Compound  Symmetry  Functional  N(EF) with SOC [per eV per atom]  E_coh (SOC) [eV per atom]
Hf2RuSi2  Immm  r2SCAN  0.45  6.39